Simulation summary

Calculations on interstitial H near the interface of amorphous Y2O3 on amorphous SiO2 (1.3 Å into the amorphous SiO2 from interface 1, bonded to 1 O at charge +1, bonded to 1 Si at charge -1) with r2SCAN meta-GGA (remark: one site in one model; one charge is only metastable; the same calculation in HSE06 missed its lab check) yield a +1/0 CTL referenced to the VBM of amorphous Y₂O₃ of 4.65 eV.